DFT results

According to TPSS, orthorhombic Hf₃TaSiGe (space group Aem2, #39) (remark: doubtful: it includes the strain energy of another functional's geometry) has a ΔE relative to the C2 configuration of -2.888 meV atom⁻¹.
At the GGA-PBEsol level, monoclinic SrMoWS₆ (space group C2/c, #15) shows a ΔE relative to the C2 configuration of 0.008 meV atom⁻¹.
At the AM05 level, tetragonal Li₂PbSnS₂Se₂ (space group P4̄2₁m, #113) (remark: doubtful: it includes the strain energy of another functional's geometry) shows a ΔE relative to the C2 configuration of -6.908 meV atom⁻¹.
At the WC level, SrAu2GeS2Se2 (space group P1) (remark: doubtful: it includes the strain energy of another functional's geometry) shows a ΔE relative to the C2 configuration of 9.865 meV atom⁻¹.
According to SOGGA, triclinic La₂PdAuAg₄ (space group P1, #1) (P1 ordered phase, 33% dissimilar pairs) (remark: doubtful: it includes the strain energy of another functional's geometry) has a ΔE relative to the C2 configuration of 5.566 meV atom⁻¹.
At the r2SCANh level, triclinic Y₃LuS₄Te₂ (space group P1, #1) (Cm-type ordering) (remark: doubtful: it includes the strain energy of another functional's geometry) shows a ΔE relative to the C2 configuration of 0.304 meV atom⁻¹.
According to RPA@r2SCAN, monoclinic ZrTiN₂ (space group P2/m, #10) has a ΔE relative to the C2 configuration of 13.53 meV atom⁻¹.
At the GGA-PBEsol level, triclinic B₅P₂AsSb₂ (space group P1, #1) (P1 ordered phase, 67% dissimilar pairs) shows a ΔE relative to the C2 configuration of 0.757 meV atom⁻¹.